Simulation summary

Ga on Si's site next to interstitial F in 4H-SiC (P63mc) (4H polytype, charge 0, Cs symmetry, atom: the defect's F, with 1 C and 1 Ga as neighbours) was studied in PBEsol at r2SCAN's lattice, where its Einstein frequency along the stiffest axis (all other atoms fixed) equals 730 cm-1.
Within r2SCAN ΔSCF on HSE06 geometries, a Zn atom (bonded to 4 O at 1.88 to 2.08 Å; 2.0 Å from the defect's centre; 1.1 Å into the amorphous InGaZnO4 from the interface) at an O vacancy (charge +2; 2.2 Å into the amorphous InGaZnO4 from the interface) in a stack of bilayer of a-SiO2 on top of a-InGaZnO4 (remark: atoms' shifts narrowly missed their lab check; one small model of the interface; includes a wider rearrangement of the stack; an unsure alignment; the defect has rebonded away from its first site) is found to have a Zn 2p core-electron binding energy shift (ΔCEBE), zeroed at the interior average of the amorphous InGaZnO4 film without the defect of -0.02 eV.
The La_Hf–Ta_Hf complex in HfZrO4 (Pc) (polar orthorhombic phase, Hf and Zr in alternate (001) planes, charge +1, spin 1/2, about C1 symmetry, nucleus: Zr with 7 O at 2.01 to 2.33 Å, 2.1 Å from the atom with the most spin) was studied in PBEsol on HSE06 geometries (remark: a lower, rearranged state exists), where its ⁹¹Zr quadrupole coupling constant C_Q equals -18.8 MHz and its spin density integrated over the atom's Voronoi cell equals -0.007 electrons.
Within GGA-PBEsol, the band of the O-H stretch of OH bonded to Ga (5 modes per cell) at the reacting site before the step O-H* + MoO2Cl2 → O-MoO2Cl* + HCl on saturated GaAs(110) with one Ga–OH bond per topmost Ga and one As–H bond per topmost As (1.4 nm² cell) is found to have a harmonic vibrational frequency (intensity-weighted average) of 3680 cm-1.
NiCp(NO) adsorbed on Ni-terminated δ-Ni2Si(100) (axes b < a < c) precovered with 13.4 Si per nm² (1.05 nm² cell) was studied in r2SCAN+rVV10//rev-vdW-DF2 (remark: the same calculation in rev-vdW-DF2 missed its lab check on clean surfaces; an adsorbed state may be short-lived), where its adsorption energy E_ads (negative = bound) equals -3.28 eV.
C on Ge's site next to interstitial O in diamond-cubic Ge (Fd-3m) (at the measured lattice, charge 0, Cs symmetry, local vibrational mode: the 3rd highest of 5) was studied in r²SCAN, where its ¹²C→¹³C isotope shift of the harmonic frequency for the defect's C atom equals -19.4 cm-1.
An O atom (bonded to 2 In, 1 Ga and 1 Zn; 3.03 Å from the defect) at an O vacancy (charge 0; the missing O was bonded to 3 Ga; nearest metals Ga at 1.2 Å, Ga at 1.7 Å, Ga at 3.0 Å, Zn at 3.1 Å and Ga at 3.5 Å) in amorphous In-Ga-Zn oxide (In:Ga:Zn = 1:4:1) was studied in r²SCAN (remark: such values missed their lab check; a learned potential made the glass), where its ¹⁷O quadrupole coupling constant (C_Q) equals 2.58 MHz and its electric field gradient asymmetry parameter equals 0.71.
Within HSE06-D3(BJ)//r2SCAN+rVV10, the etch reaction MgF2(s) + H2O(g) → MgF(OH)(g) + HF(g) of bulk solid MgF2 (P42/mnm) (remark: only r2SCAN+rVV10 has a lab check's verdict) is found to have an energy of the overall reaction per atom removed of 4.88 eV.
Within LAK on r2SCAN geometries, F-43m AlAs containing 6.8×10²⁰ cm⁻³ of Si_As defects (3.12% of As sites) (periodic array of neutral dopants, at the undoped r2SCAN lattice, no spin-orbit coupling) (remark: not checked against measurements) is found to have a doping-induced shift of the lowest sublevel of the split valence band edge of -0.407 eV, a share of the valence-band-edge spectral weight in the lowest split level of 15 %, an energy shift upon doping of the second-lowest component of the split valence band maximum of 0.166 eV and a spectral weight of the second-lowest sublevel of the split valence band edge of 85 %.
The reaction Nb-O + HBr → Nb-Br + H-O of one molecule with one Nb-O bond in vitreous Nb2O5 (lowest found in a search over such bonds) was studied in r2SCAN on r2SCAN+rVV10 geometries (remark: the same calculation in r2SCAN+rVV10 missed its lab check on reaction energies; a learned potential made the glass; the search is unsure in glasses with a metal; the attacked bond doesn't fully break), where its Δ_rE relative to the infinitely separated molecule and glass, negative if exoergic equals -0.72 eV.
Within r2SCAN-D4//ωB97X-D3(BJ), the gas-phase silylation SnCl2 + SiH2Cl2 → Sn(SiHCl2)Cl + HCl (remark: not checked against measurements; the saddle lies below the separated products) is found to have a 298 K activation enthalpy for the singlet channel measured from the separated-reactant asymptote of 114.0 kJ/mol.
polar orthorhombic (Pca21) Hf0.75Zr0.25O2 with Ba on 3.12% of the cation sites and compensating vacancies on 1.56% of the O sites (stress-free, one quasi-random Hf23Zr8BaO63 cell, lowest unconstrained path found for polarization reversal in 32 formula units) was studied in HSE06 on r2SCAN+rVV10 geometries, where its calculated electronic band gap (at the transition state) equals 5.63 eV.